DFT results

When the reaction [C2H5S]* + HfCp(NMe2)3 → NMe2* + [C2H5S]Hf(C5H5)(NMe2)2 (HfCp(NMe2)3 = (cyclopentadienyl)tris(dimethylamido)hafnium) at a full inhibitor layer of ethanethiol (bound by EtSH → C2H5S* + ½ H2; 6.1 per nm²) on bare Cu(111) (1.48 nm² cell, gas at 10 Pa) is calculated with transition-state theory on r2SCAN+rVV10 (remark: not checked against measurements; a higher saddle may lie on the way; a surface atom is drawn up, over an unknown barrier; an inhibitor lifts off the surface, over an unknown barrier; an unconfirmed saddle; the separated products may be too high; with estimated vibrations), the log10 of the net rate per site in s⁻¹ at 150 °C, for this reaction in the absence of competing ones is -31.8, the log10 of the net rate per site in s⁻¹ at 250 °C, for this reaction in the absence of competing ones is -26.7 and the log10 of the net rate per site in s⁻¹ at 350 °C, for this reaction in the absence of competing ones is -23.3.

When the reaction Ru(EtCp)2 → Ru(EtCp)* + EtCp* (Ru(EtCp)2 = bis(ethylcyclopentadienyl)ruthenium) on amorphous HfO₂ with 6.7 OH/nm² (A = 1.19 nm², P = 10 Pa) is calculated with transition-state theory on r2SCAN+rVV10 (remark: this method missed its lab check on sticking probabilities; crowded by its periodic images; one patch of a glass that a learned potential made; the product can fall back, so it assumes a further step that takes 1 s; the saddle may be that of another motion; with estimated vibrations), the log10 of the net rate per site in s⁻¹ at 150 °C, for this reaction in the absence of competing ones is -35.0, the log10 of the net rate per site in s⁻¹ at 250 °C, for this reaction in the absence of competing ones is -29.6, the log10 of the net rate per site in s⁻¹ at 350 °C, for this reaction in the absence of competing ones is -27.2 and the log10 of the net rate per site in s⁻¹ at 450 °C, for this reaction in the absence of competing ones is -25.5.

We ran transition-state theory on optB88-vdW//r2SCAN+rVV10 on the reaction N-H* + Hf(OtBu)4 → N-Hf(OtBu)3* + tBuOH (Hf(OtBu)4 = tetrakis(tert-butoxo)hafnium) at a full inhibitor layer of acetic acid (bound by AcOH + NH2* → C2H3O2* + NH3; 4.3 per nm²) on amorphous Si3N4 with 4.3 NH2 and 4.3 NH per nm² (1.16 nm² cell, gas at 10 Pa) (remark: not checked against measurements; crowded by its periodic images; from a constrained structure, not a true saddle; its edge-sharing tetrahedra may be unusually reactive; one patch of a glass that a learned potential made; the slab has a lower form; with estimated vibrations) and found that its log10 of the net rate per site in s⁻¹ at 150 °C, for this reaction in the absence of competing ones is -21.9, its log10 of the net rate per site in s⁻¹ at 250 °C, for this reaction in the absence of competing ones is -19.1 and its log10 of the net rate per site in s⁻¹ at 350 °C, for this reaction in the absence of competing ones is -17.1.

We ran transition-state theory on rev-vdW-DF2//r2SCAN+rVV10 on the reaction O-H* + TiCl4 → O-TiCl3* + HCl at a full inhibitor layer of bis(dimethylamino)dimethylsilane (bound by SiMe2(NMe2)2 + H* → SiC4H12N* + C2H7N; 2.1 per nm²), less one molecule per cell, on amorphous SiO₂ with 4.1 OH/nm² (A = 1.45 nm², P = 10 Pa) (remark: not checked against measurements; a higher saddle may lie on the way; an unconfirmed saddle; one patch of a glass that a learned potential made; the reference layer relaxed to a lower form; the slab has a lower form; with estimated vibrations) and found that its log10 of the net rate per site in s⁻¹ at 150 °C, for this reaction in the absence of competing ones is -1.7, its log10 of the net rate per site in s⁻¹ at 250 °C, for this reaction in the absence of competing ones is -1.4 and its log10 of the net rate per site in s⁻¹ at 350 °C, for this reaction in the absence of competing ones is -1.2.